β-Si₃N₄ (P6₃/m), Ti incorporated on the Si sublattice adjacent to H at an interstitial site, charge -2, spin 1/2, about Cs symmetry, nucleus: Si with 4 N at 1.67 to 1.82 Å and 1 H at 1.75 Å, 2.84 Å from the atom with the most spin, mean of 2 alike / r²SCAN on HSE06 geometries / net spin within the atom's Voronoi cell 0.005 electrons
4H-SiC (P6₃mc), P incorporated on the Si sublattice adjacent to a C vacancy, 4H polytype, charge +2, spin 1/2, on the quasi-cubic site of C and the quasi-cubic site of Si, about C3v symmetry, nucleus: Si with 3 C at 1.85 to 1.86 Å, 3.25 Å from the atom with the most spin, mean of 3 alike / r²SCAN on HSE06 geometries / net spin within the atom's Voronoi cell 0.079 electrons
diamond cubic Si (Fd-3m), Te on Si's site, charge +1, spin 1/2, about Td symmetry, nucleus: Si with 4 Si at 2.36 Å, 4.26 Å from the atom with the most spin, mean of 12 alike / hybrid DFT (HSE06) (remark: probably depends on the cell's size; sensitive to the k-mesh) / net spin within the atom's Voronoi cell 0.002 electrons / s-projected spin magnetization within the atom's PAW sphere 0.001 electrons
monoclinic HfO₂, N incorporated on the O sublattice adjacent to F at an interstitial site, charge -1, spin 1/2, on the O site with 3 Hf at a mean 2.08 Å, about C1 symmetry, nucleus: Hf with 6 O at 2.04 to 2.27 Å and 1 N at 2.15 Å, 2.15 Å from the atom with the most spin / DD-PBE0 on HSE06 geometries (remark: this charge is never the stable one) / net spin within the atom's Voronoi cell -0.006 electrons
alpha-quartz SiO2 (P3221), C on Si's site next to N on O's site, charge 0, spin 1/2, about C1 symmetry, nucleus: Si with 3 O at 1.61 to 1.62 Å and 1 N at 1.74 Å, 1.74 Å from the atom with the most spin / DD-PBE0 on HSE06 geometries / net spin within the atom's Voronoi cell 0.009 electrons
zinc blende SiGe, Ge self-interstitial, an ordered alloy, charge +1, spin 1/2, about Cs symmetry, nucleus: Si with 2 Si at 2.44 Å and 4 Ge at 2.47 to 2.62 Å, part of the defect and with the most spin / hybrid DFT (HSE06) (remark: this charge is never the stable one) / net spin within the atom's Voronoi cell 0.310 electrons / s-projected spin magnetization within the atom's PAW sphere 0.014 electrons / site-projected net spin of p character (PAW sphere) 0.110 electrons / d-projected spin magnetization within the atom's PAW sphere 0.006 electrons
m-ZrO₂, As incorporated on the O sublattice, charge +2, spin 1/2, on the O site with 3 Zr at a mean 2.09 Å, about C1 symmetry, nucleus: Zr with 6 O at 2.05 to 2.21 Å and 1 As at 2.58 Å, 2.58 Å from the atom with the most spin / DD-PBE0 on HSE06 geometries (remark: this charge is never the stable one) / net spin within the atom's Voronoi cell 0.058 electrons
GaP, Ga vacancy, charge -2, spin 1/2, about C3v symmetry, nucleus: P with 3 Ga at 2.35 to 2.36 Å, with the most spin / DD-PBE0 on HSE06 geometries / net spin within the atom's Voronoi cell 0.559 electrons